When TmCd3 intermetallic (Pm-3m) is calculated with SevenNet-l3i5 (machine-learned potential), the modulus of rigidity (Hill average) is 18.51 GPa, the Hill Young's modulus EH is 50.16 GPa, the elastic constant C11 is 72.36 GPa, the elastic constant C12 is 50.16 GPa, the elastic constant C44 is 26.09 GPa and the ν (Hill average) is 0.355. When Al6Sn5 (R-3c) is calculated with MACE-MPA-0 (machine-learned potential), the bulk modulus B0 is 48 GPa. We ran GFN1-xTB (tight binding) on epsilon-dititanium nitride (+3% shear strain between [110] and [001]) and found that its strain energy is 2.943 meV atom⁻¹ and its shear stress is 2.526 GPa. When VMo2Si3C6 (P3m1) is calculated with MACE-MPA-0 (machine-learned potential), the heat of formation is 0.01 eV/atom. We ran r2SCAN on Co3IrGe4 (C2/m) and found that its heat of formation is -0.08 eV/atom. We ran PBEsol on Mg5Ag6In intermetallic (Immm) and found that its calculated energy gap is 0.00 eV. When In2B2As3Sb (Fmm2) is calculated with r2SCAN, the atomic volume is 21.7 A^3/atom. When YSc2Pd3 (P4/mmm) (at 5 GPa) is calculated with AM05, the mean density of states in a window of roughly ±0.2 eV centred on EF is 0.672 states/eV per atom. When Ge3Si (P21/m) (+1% biaxial strain in the (001) plane) is calculated with r2SCAN, the atomic volume is 22.4 A^3/atom. We ran r2SCAN on HgZnO2 (R-3m) (-1.6% biaxial strain in the (10-10) plane) (remark: doubtful: a label or description may not fit the structure that was computed) and found that its atomic volume is 13.1 A^3/atom. We ran MACE-MPA-0 (machine-learned potential) on sodium yttrium oxide (NaYO2) (I41/amd) and found that its heat of formation is -2.92 eV/atom. When InGa3Al4N2As6 (Cm) is calculated with SevenNet-0 (machine-learned potential), the bulk modulus B0 is 57 GPa. When C8H7BrO2 (P-1) (-2% biaxial strain in the (001) plane) is calculated with rVV10, the strain energy is 0.488 meV atom⁻¹ and the average in-plane normal stress (+ tensile, − compressive) is -0.417 GPa. When Cd2Zn2S3Te (R3m) is calculated with SevenNet-l3i5 (machine-learned potential), the modulus of rigidity (Hill average) is 14.91 GPa, the Hill Young's modulus EH is 40.82 GPa, the elastic constant C11 is 68.99 GPa, the elastic constant C12 is 38.43 GPa, the elastic constant C13 is 39.65 GPa and the elastic constant C33 is 102.0 GPa. We ran PBEsol on TiAgNiGa (F-43m) and found that its elastic constant C44 is 68.32 GPa and its ν (Hill average) is 0.427. We ran LDA on BaRhCoSn2 intermetallic (P4/nmm) (on the lattice of BaRhIrSn2) (remark: doubtful) and found that its mean density of states in a window of roughly ±0.2 eV centred on EF is 0.928 states/eV per atom. We ran r2SCAN on L12 FePd3 and found that its lattice parameter a is 3.864 Å, its density is 10.80 g/cc and its mean nearest-neighbour (NN) spacing is 2.732 Å. In experiments on FePd3 (Pm-3m), a = 3.854 Å (AuCu3 type, 298 K, ordered, long-time annealed, before hydrogen uptake, X-ray powder diffraction). When C16H6Cl2N4 (P21/c) (at 2 GPa) is calculated with rVV10, the directionally averaged hole effective mass (harmonic mean) is 2.115 mₑ. When HfTa2TiO8 (hafnium tantalum titanium oxide) (P2/m) (at 5 GPa) is calculated with PET-OMat-S (machine-learned potential), the atomic volume is 11.7 A^3/atom. When CsCaSbCl6 (P312) is calculated with optB88-vdW, the heat of formation is -1.89 eV/atom. When Ta3Au (Cmmm) (at 8 GPa) is calculated with HSE12s, the mean density of states in a window of roughly ±0.2 eV centred on EF is 0.618 states/eV per atom, the Fermi-surface average of vF is 4.771 10⁵ m/s, the modulus of rigidity (Hill average) is 64.34 GPa, the Hill Young's modulus EH is 176.9 GPa, the ν (Hill average) is 0.375 and the longitudinal sound velocity vl (polycrystalline) is 4.231 km/s. When scheelite-type barium tungsten oxide (I41/a) (-1.2% uniaxial strain along [001]) is calculated with evGW0@r²SCAN, the calculated smallest valence-to-conduction band gap at the same k-point is 7.526 eV. When AgCoRhF6 (silver cobalt rhodium fluoride) (P312) is calculated with AM05+U, the magnetic moment per atom is 0.33 Bohr magnetons per atom. We ran r2SCAN on Ag8Ga intermetallic (I4/mmm) (on the lattice of Ag8Pb) (remark: doubtful) and found that its mean density of states in a window of roughly ±0.2 eV centred on EF is 0.322 states/eV per atom.